* WZ AlAs, (10-10) facet, 7.0 Å thick layer: HSE03 electron affinity (EA) 3.60 eV; vs experiment: AlAs (zincblende, F-43m): electron affinity = 3.5 eV (298 K)